Calculated properties

At the r2SCAN level, a (102)-oriented surface of RuFeGe3 (P-4c2, #116) (remark: may be polar) shows a surface energy of 1.3 J/m2.
At the r2SCAN level, a (110)-oriented surface of lutetium hafnate (C2/m, #12) shows a surface energy of 1.4 J/m2.
At the r2SCAN level, Ga3KO5 (Pna21, #33) shows a bulk modulus of 70 GPa.
At the RPBE level, a (113)-oriented surface of Al2Ni8Si (P4/mmm, #123) shows an adsorption energy of O by RPBE of -0.11 eV.
At the r2SCAN+rVV10 level, a (100)-oriented surface of AlSr3N3 (P21/c, #14) shows a surface energy of 0.9 J/m2.
According to r2SCAN, Ag2Zr2HfN2 (R-3m, #166) has a volume of 15 Å³/atom.
According to HSE06, Ta2NdO5N (Pnma, #62) (remark: 4f levels left out) has a calculated least direct gap of 3.48 eV.
At the r2SCAN+U level, V4Ti19O48 (Cm, #8) shows a density of 4.17 g/cm³ and an energy above competing phases of 39 meV/atom.
At the r2SCAN+U+rVV10 level, α-NiMoO4 (C2/m) shows a bulk modulus of 144 GPa.
At the r2SCAN level, Zn3Ga2Sn2SiN8 (Pc) shows a formation energy of -0.4 eV/atom.
According to HSE06, Ti8Ga7AgO28 (P1, #1) has a net magnetic moment of 0.0 μB/atom.
According to r2SCAN+rVV10, In3N2 (P3m1) has a density of 6.97 g/cm³, an energy above competing phases of 34 meV/atom, a cohesive energy of 3.59 eV/atom and a states at Fermi level of 0.13 per eV per atom.
At the r2SCAN+rVV10 level, GaInS3 (R3m, #160) shows a shear modulus of 24 GPa and a Young's modulus of 61 GPa.
According to r2SCAN, Zn4La8CsGe3AsO9 (P21/m, #11) has a volume of 20 Å³/atom.
According to r2SCAN, a (0001)-oriented surface of Ti6C4Sb3 (P-6m2, #187) has a surface energy of 0.0 J/m2.
According to HSE06, Si7C7H4 (Amm2, #38) has a calculated least direct gap of 2.76 eV.
At the r2SCAN level, a (10-12)-oriented surface of InSc4N3 (P63/mmc, #194) shows a work function of 3.1 eV.
At the r2SCAN level, Ru6Li7O18 (C2/m, #12) shows a net magnetic moment of 0.0 μB/atom.
According to r2SCAN, In2K2Se3 (C2/c, #15) (NM calculation) has a calculated band gap of 1.9 eV.
At the r2SCAN+U level, CuMnCrO4 (P4122) shows a formation energy of -1.8 eV/atom.
According to r2SCAN+U, Ti3SnO8 (P2) has a formation energy of -2.9 eV/atom.
At the LDA level, a (01-15)-oriented surface of ReW3Zr2 (R-3m, #166) shows a work function of 4.3 eV.
According to r2SCAN, TaMgSrN3 (Cmcm, #63) has a formation energy of -1.3 eV/atom.
At the r2SCAN level, a (100)-oriented surface of In7GeCAs7S32 (P1, #1) (remark: may be polar) shows a surface energy of 0.3 J/m2.